First-principles data

compound, system, method, remark, result
oxygen–nitrogen-vacancy complex in the vicinity of the Si(001)–Si3N4 interface, 0.3 Å into the a-Si3N4 from interface 1, r²SCAN, one site in one model; one charge is only metastable; the defect moves or rebonds away from this site; includes a wider rearrangement of the stack; the same calculation in HSE06 missed its lab check, Fermi energy relative to the Si VBM at which charge states 0 and -1 are equally stable 2.08 eV
N on Si's site with added H near the interface of nitrided SiO2 on Si(001), 2.6 Å into the Si from interface 1, HSE06, one site in one model; one charge is only metastable; the passivant doesn't stay bonded at the defect; includes a wider rearrangement of the stack; this method missed its lab check, Fermi energy relative to the Si VBM at which charge states +2 and +1 are equally stable -0.06 eV
interstitial H near the Si(001)/HfSiO4 interface, "0.2 Å into the amorphous HfSiO4 from interface 2, the lower (001) face of Si against HfSiO4, bonded to 2 Si at charge +1, bonded to 1 Si at charge -1", HISS, one site in one model; the same calculation in HSE06 missed its lab check, Fermi energy relative to the Si VBM at which charge states +1 and 0 are equally stable 0.60 eV; Fermi energy relative to the Si VBM at which charge states 0 and -1 are equally stable 1.06 eV
O vacancy with added 2 H near the interface of Hf0.5Zr0.5O2/SiO2 on Si(001), "0.1 Å into the amorphous SiO2 from interface 2, the first interface of SiO2 with Hf0.5Zr0.5O2", r²SCAN, one site in one model; the same calculation in HSE06 missed its lab check, Fermi energy relative to the Si VBM at which charge states +2 and 0 are equally stable 0.03 eV
a Si vacancy with added H near the interface of Si4O5N2 on Si(001), 3.4 Å into the Si from interface 1, HISS, one site in one model; the same calculation in HSE06 missed its lab check, Fermi energy relative to the Si VBM at which charge states +1 and 0 are equally stable 0.21 eV; Fermi energy relative to the Si VBM at which charge states 0 and -1 are equally stable 1.08 eV